Calculated properties

* tetragonal ordered Na0.5Li0.5CuSe (No. 99): DFT-HSE06 calculated bandgap 1.5 eV